| Crystal | Symmetry | Case | Method | Remark | Result |
|---|---|---|---|---|---|
| Ca6In2O | Fm-3m | C atom occupying an O lattice site (C_O), 1 of 4 replaced | r2SCAN | - | lattice constant a 10.04 Å; mean distance from the doped site to its 6 nearest neighbours 2.426 Å; change in volume per atom 2.390 % |
| InGa4NAs4 | R3m | neutral Ga vacancy (site 1 of 4), 40-atom cell, from the pure elements | PBEsol | doubtful | formation energy 2.73 eV |
| BaOsFeO6 | P312 | - | MGGAC | - | density of states within about 0.4 eV of the Fermi level 0.285 states/eV per atom; spin polarisation near the Fermi level -77.82 %; largest spin moment on one atom 1.449 μB |
| TaNbSi | Fmmm | (110) surface, t_film = 4.4 Å | HSE06 | doubtful: it includes the strain energy of another functional's geometry | surface energy 2.43 J/m² |
| Fe4Co | P-3m1 | (0001) surface, 19.2 Å film | HSE12 | - | density of states within about 0.2 eV of the Fermi level 0.682 states/eV per atom |
| Ga6PAs5 | Pmm2 | - | RS-DDH | - | calculated widest gap near the Fermi level 1.335 eV; calculated gap between filled and empty levels 1.335 eV |
| In4GaAlSb6 | C2 | - | PBEsol | - | formation energy 0.02 eV per atom |
| TiTe4 | P4/mcc | (110) surface, t_film = 18.2 Å | HSE06 | doubtful: it includes the strain energy of another functional's geometry | surface energy 0.08 J/m² |
| TiMo3Te8 | Pmm2 | - | r2SCAN | - | density of states within about 0.4 eV of the Fermi level 0.428 states/eV per atom |
| SrCa2Zn3 | P4/mmm | (101) surface, 10.5 Å film | optB88-vdW | - | calculated band gap 0.00 eV |
| LaTaSi3 | P63/mmc | (11-20) surface, t_film = 12.4 Å | HSE06 | - | work function 4.40 eV |
| Y2Cu3Si | Fmmm | neutral Si vacancy (V_Si), calculated in a cell of 36 atoms | r2SCAN | - | mean outward shift of the defect site's first shell of neighbours 0.059 Å; largest shift of a host atom 0.066 Å |
| Hf2TiTe6 | C2/m | sheet, 1 layer | HSE06+D3(BJ) | - | calculated band gap 0.00 eV |
| Sc3CuO6 | P-1 | - | PBEsol | doubtful | hole mass (harmonic mean over directions) 1.207 m_e |
| hexagonal LiO | - | Sc atom occupying a Li lattice site (Sc_Li) (site 1 of 2), 1 of 16 replaced | r2SCAN | - | net spin moment of the cell 2 μB; largest spin moment on one atom 0.595 μB |
| CoPdNi | C2/m | - | PET-OMat-S (machine-learned potential) | - | volume 12.5 Å³ per atom |
| Ca20InHg11 | Cmm2 | - | MS0 | - | density of states within about 0.4 eV of the Fermi level 0.809 states/eV per atom |
| L12 NbRu3 | - | Zn atom occupying a Nb lattice site (Zn_Nb), 1 of 8 replaced | BLYP | - | density of states within about 0.4 eV of the Fermi level 1.139 states/eV per atom |
| LiZnPO4 | I-4 | (100) surface, t_film = 11.8 Å | LDA | - | electron affinity 4.14 eV |
| Sn2CN2O | Pccn | Br substituting for O, 1 in 8 | PBEsol | - | substitution energy 3.54 eV |
| La4Ga2Al | R-3m | Sn atom occupying a Ga lattice site (Sn_Ga), 1 of 8 replaced | r2SCAN | - | substitution energy -0.50 eV |
| Au5InGe | P4/mmm | neutral interstitial B atom (B_i), 28-atom cell, μi = μi(pure element) | GAM | doubtful: it includes the strain energy of another functional's geometry | formation energy 4.21 eV |
| FeCoSb4 | P2/m | neutral Fe-on-Sb antisite (next to 2 Co and 1 Fe), 24-atom cell | PBEsol | - | mean outward shift of the defect site's first shell of neighbours -0.095 Å; largest shift of a host atom 0.206 Å |
| RbSnCl2I | P21/m | - | PBEsol | - | calculated band gap 1.70 eV |